DFT results

CaCl2 (Fm-3m), sheared by +2.25% between the [110] and [001] axes by SevenNet-0 (machine-learned potential) -> strain energy per atom 0.108 meV per atom, stress in shear 0.061 GPa
Ca2Au2Pb (P4/mbm), +1% uniaxial deformation along [110] by r²SCAN (remark: doubtful) -> strain energy per atom 0.550 meV per atom
CsTaS3 (P63mc), -2% biaxial strain in the (0001) plane by r²SCAN -> strain energy per atom 3.547 meV per atom, average in-plane stress (σxx + σyy)/2 (tensile > 0) -0.956 GPa
YInF6 (P4/mmm), ε_biax = -1.5% in the (110) plane by r2SCAN+SOC -> strain energy per atom 3.841 meV per atom, average in-plane stress (σxx + σyy)/2 (tensile > 0) -2.169 GPa
TiSiO4 (F-43m), +3.6% shear strain between [110] and [001] by r²SCAN (remark: doubtful: it includes the strain energy of another functional's geometry) -> strain energy per atom 3.220 meV per atom
trigonal Se (P3221), -0.8% uniaxial strain along [11-20] by optB88-vdW -> strain energy per atom 0.110 meV per atom, tension-positive uniaxial stress -0.172 GPa
Sr2HfTiO6 (P4/mmm), ε_biax = -1.5% in the (001) plane by GGA-PBE -> strain energy per atom 7.516 meV per atom, average in-plane stress (σxx + σyy)/2 (tensile > 0) -6.016 GPa
Ti3NiSi4 (Pmc21), +1% biaxial strain in the (001) plane, other dimensions held by PET-MAD-S 1.6 (machine-learned potential) -> strain energy per atom 2.846 meV per atom, average in-plane stress (σxx + σyy)/2 (tensile > 0) 3.102 GPa
YNbN2S (P-6m2), -0.5% uniaxial deformation along [0001] by MACE-MPA-0 (machine-learned potential) -> strain energy per atom 0.190 meV per atom, tension-positive uniaxial stress -0.797 GPa
BiSb3Te6 (R3m), -2.4% uniaxial deformation along [1-100] by PBE+D3 -> strain energy per atom 3.277 meV per atom, tension-positive uniaxial stress -1.297 GPa
SnBi2Te4 (I-4m2), +1% uniaxial deformation along [001] by GGA-PBE -> strain energy per atom 0.810 meV per atom, tension-positive uniaxial stress 0.748 GPa
Sc4CdPb (P-6m2), +3% uniaxial deformation along [1-100] by PET-MAD-S 1.6 (machine-learned potential) -> strain energy per atom 4.396 meV per atom, tension-positive uniaxial stress 1.809 GPa